Simulation summary

aluminium antimonate (AlSbO$_4$) in #82, under 1.5 GPa pressure
functional: r2SCAN+D3(BJ)
remark: doubtful: it includes the strain energy of another functional's geometry
H − H(P3121): 68.02 meV atom⁻¹

high quartz (silicon(IV) oxide), under 9 GPa pressure
functional: PBEsol
remark: doubtful
H − H(P3121): 102.0 meV atom⁻¹

elemental selenium (Se) in #26, under 1.5 GPa pressure
functional: MACE-MPA-0 (machine-learned potential)
remark: doubtful: it includes the strain energy of another functional's geometry
H − H(P3121): 33.47 meV atom⁻¹